First-principles data

Formula & System & Method & Remark & Length of the shortest hafnium–oxygen bond [Å] & Longest Hf–O bond [Å] & Hafnium–oxygen bond distance to the adsorbate [Å] \\
\hline
hydroxylated m-HfO$_{2}$($\bar{1}$11) with terminal and bridging OH coverages of 2.3 and 2.3 nm⁻² & surface Hf atom (bonded to 6 O, and to O of the adsorbate; 2.0 Å below the adsorbate-free surface's top heavy atom) beside the adsorbed product of the step O-HfI3* + H2O → O-HfI2(OH)* + HI (earlier: HfI4 binds at O-H and loses I as HI), coverage 0.76 per nm² & r2SCAN+rVV10 & the product may have lower forms & 2.07 & 2.21 & 2.23 \\